First-principles data

AgNpTiO6 in P-31c; r2SCAN shifted to the HSE06 gap; computed onset above band gap: 0.07 eV; onset of direct absorption at 10 per μm: 2.05 eV; direct absorption at 589 nm: 14 per μm; efficiency of an ideal solar cell 0.5 μm thick by direct absorption: 22.7 %